First-principles data

r2SCAN+rVV10 predicts that rhombohedral BaLaRh (space group R-3m) has an electric field gradient V_zz at Ba of -0.92 ×10²¹ V/m², a Ba-site field-gradient asymmetry parameter of 0.00, an abs(C_Q) for Ba of 5.27 MHz, a highest pure quadrupole resonance frequency of barium of 2.64 MHz, an electric field gradient V_zz at La of 3.42 ×10²¹ V/m² and a La-site field-gradient asymmetry parameter of 0.00.